First-principles data

Cu2AsSe2S (#36) by r²SCAN => nearest neighbours (As–S) 2.23 Å, nearest neighbours (Cu–S) 2.23 Å, nearest neighbours (Cu–Se) 2.37 Å
Rb2OsI2Br4 (#69) by r2SCAN+rVV10 => quadrupole coupling size (I) 928 MHz, highest NQR line (I) 276 MHz
Tb2MgGe2 (P4/mbm) by r²SCAN => mean Bader basin volume (Tb) 19.4 Å³, mean Bader basin volume (Mg) 12.5 Å³, mean Bader basin volume (Ge) 30.5 Å³
Mg4VN4 (P-1) by r²SCAN => energy above hull 53 meV/atom, cohesive energy 4.40 eV/atom, density 3.27 g/cm³
K4AuOBr (#63) by r2SCAN+rVV10 => electrons per atom (filled shells, Br 4p) 5.7, band centre from the valence band top (filled shells, Br 4p) -3.85 eV
YbCo2Al8 (#55) by r²SCAN => wavelength (dip in reflectance) 500 nm, reflectance (dip in reflectance) 51 %
Sr2SiS4 (#40) by r2SCAN+rVV10 shifted to the HSE06 gap => refractive index at long wavelengths 2.12, electronic permittivity 4.51, refractive index at 589 nm 2.19, birefringence at long wavelengths 0.036, birefringence at 589 nm 0.039, Abbe number 23
V6Ni7 (R-3m) by r²SCAN => plasma frequency 2.63 eV, rms Fermi velocity 1.77 ×10⁵ m/s, resistivity times mean free path 13.9 ×10⁻¹⁶ Ω m², lowest plasma frequency 2.43 eV, highest plasma frequency 2.73 eV, resistivity times mean free path along best axis 13.2 ×10⁻¹⁶ Ω m²
Hf2AuAl3 (#69) by r²SCAN => states at the Fermi level per eV per atom of its element (Hf 5d) 0.58, states at the Fermi level per eV per atom of its element (Au 5d) 0.085, states at the Fermi level per eV per atom of its element (Al 3p) 0.090
Ba2Zn4Ga3Al (P-4m2) by r²SCAN => field gradient Vzz (Ba) 3.58 ×10²¹ V/m², field gradient's asymmetry (Ba) 0.30, quadrupole coupling size (Ba) 20.4 MHz, highest NQR line (Ba) 10.4 MHz, field gradient Vzz (Al) -2.09 ×10²¹ V/m², field gradient's asymmetry (Al) 0.00
NiRhCuZn (#216) by r²SCAN => log moment slope with log volume 1.30, hydrostatic bulk modulus 187 GPa
Tl3Mg2NiF9 (P-3m1) by r2SCAN+U => electron density of states mass 7.2 m_e, effective density of conduction states at 300 K 4.9e+20 per cm³, distance to the next conduction band of its spin 0.00 eV, hole mass 1.9 m_e, hole density of states mass 6.9 m_e, effective density of valence states at 300 K 4.6e+20 per cm³
CaYNi2 (#38) by r²SCAN => mean Bader charge (Ca) 1.28 e, mean Bader charge (Y) 1.48 e, mean Bader charge (Ni) -1.38 e
ScNbIr2Bi2 (#31) by r²SCAN => bulk over shear modulus 2.41, longitudinal sound speed 4.26 km/s, transverse sound speed 2.20 km/s, mean sound speed 2.46 km/s, Debye temperature 264 K, minimum lattice thermal conductivity 0.62 W/(m K)
KTiIO6 (#149) by r²SCAN => electrons per atom (filled shells, K 3p) 6.0, band centre from the valence band top (filled shells, K 3p) -10.14 eV, electrons per atom (filled shells, Ti 3d) 1.9, band centre from the valence band top (filled shells, Ti 3d) -2.57 eV, electrons per atom (filled shells, I 5p) 1.4, band centre from the valence band top (filled shells, I 5p) -5.62 eV
C19H11Br2NO (#2) by r2SCAN+rVV10 => electron effective mass 3.70 electron masses
NaCl-type thulium nitride by HSE06 (remark: 4f levels left out) => calculated least direct gap 1.56 eV
Y3Mg2RhIr2Zn (#38) by r²SCAN => interband ε2 (3 eV) 14, interband ε2 (5 eV) 6.7
Zr3Mo (Imm2) by r²SCAN => volume 21 Å³ per atom
K4Tm3ScSe8 (#166) by r2SCAN+rVV10 shifted to the HSE06 gap => refractive index at long wavelengths 2.31, electronic permittivity 5.32, refractive index at 589 nm 2.46, birefringence at long wavelengths 0.132, birefringence at 589 nm 0.189, onset of direct absorption at 1 per μm 3.02 eV
K2Nb3Cl9 (#12) by r2SCAN+rVV10 => volume 25 Å³ per atom
ScMg8Pd6 (#148) by r²SCAN => mean Bader charge (Sc) 1.55 e, mean Bader charge (Mg) 1.49 e, mean Bader charge (Pd) -2.25 e
Ta5Mo4 (#164) by r²SCAN => calculated band gap with spin-orbit coupling 0.00 eV
Tl2Mn2SbSe6 (C2/m) by r2SCAN+rVV10 => resistivity times mean free path along worst axis 58.3 ×10⁻¹⁶ Ω m², spin polarisation of current 97 %